First-principles data

PBEsol run on Bi1 Hf1 N4 Zr2 in P2/m finished: bulk modulus B = 195 GPa
PET-OMat-S+D3(BJ) (machine-learned potential) run on As2 Cs1 Ge2 K1 in P3m1 finished: bulk modulus B = 30 GPa
SevenNet-0 (machine-learned potential) run on Al1 Lu4 Mg3 in P4/mmm, on the lattice of Mg3Sc4Al finished: bulk modulus B = 75 GPa
PET-OMat-S (machine-learned potential) run on Al3 Co1 Cu2 Li1 Sc1 Zr1 in Pm finished: bulk modulus B = 93 GPa
MACE-MPA-0 (machine-learned potential) run on RbHg4P3 in R-3m finished: bulk modulus B = 33 GPa
PET-MAD-S 1.6 (machine-learned potential) run on Cd2 Hg4 Se1 Te5 in Cm finished: bulk modulus B = 40 GPa
SG4 run on Ba5 Bi2 O1 Se1 in P4/mmm finished: bulk modulus B = 35 GPa
MACE-MPA-0 (machine-learned potential) run on Co1 Fe1 Ni8 in Cmmm finished: bulk modulus B = 205 GPa